A (11-20) film of ZrTa₂WC₄ (around 8 angstroms thick, outermost tantalum swapped out for hafnium) was studied in MS-PBEl, where its work function equals 3.23 eV.

Within r²SCAN+rVV10, a La₂Fe₂Al₂C(010) slab (C2/m) (8.4 Å thick film) is found to have a work function of 3.69 eV.

The (110) surface of Pd4NiAl5 (P4/mmm) (4.2 Å film) was studied in r²SCAN+rVV10, where its work function equals 4.89 eV.

Within PBEsol, a TaRu(110) slab (Cmmm) (9.0 Å thick film) is found to have a work function of 4.60 eV.

Within HSE06, the (110) surface of YScPd2 (Fm-3m) (7.1 Å film) is found to have a work function of 3.40 eV.

a VPd₂Au₂(110) slab (I4/mmm) (3.9 Å thick film) was studied in r²SCAN+SOC, where its work function equals 4.94 eV.

Within r²SCAN+SOC, a Zr₂NbBi(110) slab (P4/mmm) (7.8 Å thick film) is found to have a work function of 4.04 eV.

Within PBEsol, the (10-10) surface of BaPd2Au (R-3m) (5.3 Å film) is found to have a work function of 3.53 eV.

a RbMoTeO₆(11-20) slab (P312) (5.3 Å thick film) was studied in TM (remark: doubtful: the cell's symmetry or starting geometry may have kept it from a lower structure), where its work function equals 4.94 eV.

Within r2SCAN, the (100) surface of Y4SiGeS2 (I-4m2) (11.3 Å film) is found to have a work function of 3.72 eV.

Within r²SCAN+D3(BJ), an Y₆AsN₂S₂(110) slab (C2/m) (15.9 Å thick film) is found to have a work function of 2.79 eV.

a Hf₂TaNbGe₂(001) slab (Immm) (22.0 Å thick film) was studied in vdW-DF-cx, where its work function equals 3.37 eV.

Within PBEsol, an IrZn₂Ge(0001) slab (P6₃/mmc) (8.2 Å thick film) is found to have a work function of 3.98 eV.

A (110) film of CV₂ (around 7 angstroms thick, outermost vanadium swapped out for titanium) was studied in PBEsol, where its work function equals 2.82 eV.

Within PBEsol, the (100) surface of LaAg2Zn2 (I4/mmm) (6.4 Å film) is found to have a work function of 3.53 eV.

a TiCoNi₂Al₂(010) slab (Cmmm) (6.2 Å thick film) was studied in optPBE-vdW, where its work function equals 5.06 eV.

a La₂ZnSi(010) slab (P2₁/m) (6.2 Å thick film) was studied in r²SCAN+SOC, where its work function equals 2.84 eV.

a Pt₂CuAl(100) slab (I4/mmm) (9.9 Å thick film) was studied in PBEsol, where its work function equals 5.00 eV.

a FeCoPt(100) slab (I4mm) (5.3 Å thick film) was studied in HSE06 (remark: doubtful), where its work function equals 4.67 eV.

Within PBEsol, a (010) film of Ba₃IrO₆ (≈12-Å-thick layer, indices in the ordered crystal's lattice basis) (remark: not the ground state) is found to have a work function of 3.62 eV.

a Ga₂Al₃(10-11) slab (R-3m) (10.0 Å thick film) was studied in HISS, where its work function equals 4.30 eV.

Within PBEsol, a K₂N₂Cl(010) slab (C2/m) (10.5 Å thick film) is found to have a work function of 1.79 eV.

Within TASK, the (110) surface of TiTa2 (I4/mmm) (9.3 Å film) is found to have a work function of 4.55 eV.

The (100) surface of Sc3As2Se (Immm) (7.6 Å film) was studied in PBEsol, where its work function equals 3.81 eV.